First-principles data

PBEsol predicts that TaNbC2 in P-6 has a formation energy of -0.11 eV/atom.
SevenNet-l3i5 (machine-learned potential) predicts that orthorhombic Ag1 Cu1 In1 Pt1 in Pmmm has a shear modulus (Hill average) of 27.14 GPa, a Young's modulus (Hill average) of 75.95 GPa, a Poisson's ratio (Hill average) of 0.400, a longitudinal speed of sound in a polycrystal of 3.668 km/s, a transverse speed of sound in a polycrystal of 1.500 km/s and an elastic Debye temperature of 198.3 K.
PBEsol gives W3Mo2C5 in Cm (+1.5% biaxial strain in the (100) plane) a density of states within about 0.2 eV of the Fermi level of 0.178 states/eV per atom, an energy relative to the unstrained cell of 11.49 meV/atom and a mean in-plane stress, positive in tension of 11.99 GPa.
PBE gives VTaC2 in R-3m a density of states within about 0.2 eV of the Fermi level of 0.423 states/eV per atom and a mean Fermi velocity of 4.768 10⁵ m/s.
MACE-MPA-0 (machine-learned potential) gives tetragonal ordered Ca0.5Ba0.5TiO3 in P4/mmm a volume of 12.4 Å³/atom.
PBE+D3(BJ) gives hexagonal SiS2 (silicon(IV) sulfide) in P6_3/mmc a density of states within about 0.2 eV of the Fermi level of 0.138 states/eV per atom and an energy relative to the I-42d structure of 475.8 meV/atom.
PET-MAD-S 1.6 (machine-learned potential) predicts that GeSb2Se4 in I-4m2 (remark: without LO-TO splitting) has a highest zone-center phonon of 138 cm-1.
rev-vdW-DF2 gives monoclinic ordered W0.25Mo0.75Se0.25Te1.75 in Pm a volume of 25.1 Å³/atom.
PBEsol gives a free-standing 2D crystal of Ge3 O9 Sb2 (uniaxial strain of +1.5% in the sheet plane, transverse to the shortest primitive vector) an electron affinity of 2.39 eV.
PET-OMat-S (machine-learned potential) predicts that trigonal Cd2 Mg1 P2 in P-3m1 (at 6 GPa) has a volume of 19.3 Å³/atom.
PBE gives Co4GeSi3 in Pm (at 16 GPa) a magnetic moment of 0.12 μB/atom.
rSCAN gives V2SSe2 in P-3m1 (at 2 GPa) (remark: doubtful: the run may have ended in a false, metastable or unconverged electronic or spin state) a density of states within about 0.2 eV of the Fermi level of 0.429 states/eV per atom, a spin polarisation near the Fermi level of 99.90 % and a largest spin moment on one atom of 1.953 μB.